Calculated properties

| Compound | Space group | Case | Method | Energy barrier for 3D migration [eV] |
|---|---|---|---|---|
| TaB2 (tantalum diboride) | #141 | vacancy-mediated B self-diffusion, path: the easiest that leads in all three directions | r2SCAN on a learned potential's paths | 1.48 |
| rhombohedral lanthanum aluminate | - | migration of the La interstitial, ion charge: 3, path: the easiest that leads in all three directions | r2SCAN on a learned potential's paths | 1.94 |
| AgZn2GaSe4 | I-42m | Ag migration by the vacancy mechanism, charge: 1, path: the easiest that leads in all three directions | r2SCAN on a learned potential's paths | 1.58 |
| Be1 Cd1 S2 | #26 | migration of the S interstitial, path: the easiest that leads in all three directions | r2SCAN on a learned potential's paths | 1.66 |
| S6 Ta1 Zr2 | #12 | migration of the S interstitial, path: the easiest that leads in all three directions | r2SCAN+rVV10 on a learned potential's paths | 2.20 |
| Heusler Ni2HfAl | Fm-3m | Ni migration by the interstitial mechanism, path: the easiest that leads in all three directions | r2SCAN on a learned potential's paths | 0.12 |
| orthorhombic calcium zirconate | #62 | vacancy-mediated O self-diffusion, ion charge: -2, path: the easiest that leads in all three directions | r2SCAN on a learned potential's paths | 0.63 |
| FeB-type titanium monosilicide | #62 | migration of the Si interstitial, path: the easiest that leads in all three directions | r2SCAN on a learned potential's paths | 1.61 |